- intermetallic YScCu2 (space group Fm-3m): vdW-DF3-opt2 formation energy from the elements -0.3 eV atom⁻¹
- ordered InP0.2As0.8 (space group I-4): DFT-r2SCAN (remark: without LO-TO splitting) maximum zone-center phonon frequency (no LO-TO splitting) 307 cm-1